Computed values

[r²SCAN+rVV10] α-cristobalite SiO2(101) with 4.9 single silanols per nm², band of the Si-O stretch of OH bonded to Si (mixed with the motion of the slab's own bonds; bend of OH bonded to Si; the higher in wavenumber of 2 such; 6 modes per cell) at the reacting site after the step Hf-O-H* + HfCl4 → Hf-O-HfCl3* + HCl (earlier: HfCl4 binds at O-H and loses Cl as HCl, then H2O replaces the grafted group's Cl with OH, releasing HCl (three times)), 1.6 nm² cell (remark: the product may have lower forms): mean internuclear distance r of the bonds taking part in the stretch = 1.619 Å, Cartesian IFC between the bonded atoms in the bond direction = 28.2 eV/Å², weight of the assigned motion in the band = 59 %